{"compound": "SiGe", "space_group": "P3m1", "system": "-2% uniaxial strain along [0001]", "method": "PBE", "strain energy [meV/atom]": 4.422, "uniaxial stress (tension positive) [GPa]": -3.164}
{"compound": "monoclinic Pd₂NiPtGe₄ (palladium nickel platinum germanide)", "space_group": "Pm, No. 6", "system": "-2.4% biaxial strain in the (001) plane, other dimensions held", "method": "SevenNet-0 (machine-learned potential)", "strain energy [meV/atom]": 16.64, "average in-plane stress (σ_xx + σ_yy)/2 (tensile > 0) [GPa]": -7.467}
{"compound": "rock-salt SnSe", "space_group": "Fm3̄m, No. 225", "system": "-1.2% biaxial strain in the (110) plane", "method": "PBE", "strain energy [meV/atom]": 2.473, "average in-plane stress (σ_xx + σ_yy)/2 (tensile > 0) [GPa]": -1.189}
{"compound": "tetragonal SnPbSeTe", "space_group": "P4/mmm, No. 123", "system": "-1.5% uniaxial strain along [001]", "method": "r2SCAN", "strain energy [meV/atom]": 2.955, "uniaxial stress (tension positive) [GPa]": -2.005}